DFT results

hexagonal MnMgB4 [P6/mmm] was studied in r²SCAN, where its mean Bader basin volume (Mg) equals 4.9 Å³, its mean Bader basin volume (Mn) equals 8.7 Å³ and its mean Bader basin volume (B) equals 9.8 Å³.